Simulation summary

sphalerite (zinc sulphide), hydrogen-silver pair (H_{i}–Ag_{Zn}), charge 0, C3v symmetry, atom: the defect's H, with 1 S and 1 Ag as neighbours by r2SCAN meta-GGA → ∠S–H–Ag 180 degrees